DFT results

According to r2SCAN+D3(BJ), BiCl (C2/m, #12) has an average electron effective mass of 0.21 m_0.
According to DFT-PBEsol, AlGaO$_3$ (R3, #146) (+1% biaxial strain in the (0001) plane) has an average electron effective mass of 0.32 m_0.
At the DFT (LDA) level, ordered MgSn$_{0.5}$Si$_{0.5}$N$_2$ (I$\bar{4}$, #82) (-1.6% uniaxial strain along [001]) shows an average electron effective mass of 0.26 m_0.
According to LAK, CsBa2PCl2 (P-6m2) has an average electron effective mass of 0.46 m_0.
At the DFT-r2SCAN level, NbRb$_3$O$_8$ (I$\bar{4}$2m, #121) (on the lattice of K3NbO8) shows an average electron effective mass of 2.39 m_0.
At the DFT-r2SCAN level, HfZrO4 (R-3m) shows an average electron effective mass of 0.93 m_0.
According to DFT-PBE, ordered In$_{0.8}$Al$_{0.2}$P$_{0.6}$As$_{0.4}$ (R3m, #160) (-1.6% biaxial strain in the (0001) plane) (remark: doubtful: the gap is so narrow that the bands may be inverted) has an average electron effective mass of 0.04 m_0.
According to DFT-r2SCAN, CsMgF3 (Pm-3m) (-3% uniaxial strain along [111]) has an average electron effective mass of 0.44 m_0.
At the DFT (LDA) level, SnZr$_2$Ba$_3$O$_9$ (Cmmm, #65) (at 10 GPa) shows an average electron effective mass of 0.73 m_0.
Measurements on unstrained TiO2 (anatase, I41/amd) find an electron mass of 1 m_e (smallest effective mass, slightly oxygen-deficient). At the DFT-r2SCAN level, rutile TiO2 (P42/mnm) (+0.75% biaxial strain in the (001) plane) (remark: doubtful) shows an average electron effective mass of 0.87 m_0.
At the DFT-r2SCAN level, Zn$_2$HgS$_3$ (P3m1, #156) shows an average electron effective mass of 0.15 m_0.
According to DFT-PBE, Na2V3Cl8 (R-3m) (remark: not the ground state) has an average electron effective mass of 1.44 m_0.
According to DFT-PBE, rock salt LiCl (+4.5% biaxial strain in the (110) plane, other dimensions held) has an average electron effective mass of 0.47 m_0.
At the DFT-PBEsol level, Hf3SnO8 (P-4m2) (at 4 GPa) shows an average electron effective mass of 0.44 m_0.
According to WC, Sr2ScNbO6 (Amm2) (-3% biaxial strain in the (010) plane) (remark: doubtful) has an average electron effective mass of 0.57 m_0.
At the DFT-PBE level, Sc3InN4 (P-43m) (remark: doubtful: the differences between the cells may be largely numerical noise or rounding) shows an average electron effective mass of 0.32 m_0.
At the DFT-PBEsol level, Sc2GaAlO6 (R3) shows an average electron effective mass of 0.69 m_0.
According to WC, ordered Hf$_{0.5}$Zr$_{0.5}$S$_2$ (P2/m, #10) (+1% biaxial strain in the (100) plane) (remark: doubtful) has an average electron effective mass of 0.58 m_0.
At the DFT-PBEsol level, Cs2AgScCl6 (P-3m1) shows an average electron effective mass of 1.53 m_0.
According to DFT-PBEsol, Hf$_3$Na$_2$Cl$_8$ (R3m, #160) has an average electron effective mass of 0.90 m_0.
At the PBE+rVV10L level, PAsO4 (Pnma) (-1.6% biaxial strain in the (001) plane) shows an average electron effective mass of 1.14 m_0.
According to DFT-PBEsol, NbLi$_7$O$_6$ (R3, #146) has an average electron effective mass of 2.46 m_0.
At the DFT-PBE level, ordered Cd$_{0.5}$Zn$_{0.5}$S$_{0.5}$Se$_{0.5}$ (Pmm2, #25) (at 1 GPa) shows an average electron effective mass of 0.11 m_0.
Experiment gives SiO2 (amorphous) an electron mass of 0.5 m_e (film, tunnelling effective mass, thermally grown thin oxide, Fowler-Nordheim tunnelling). According to DFT-r2SCAN, SiO2 (P6222) has an average electron effective mass of 0.52 m_0.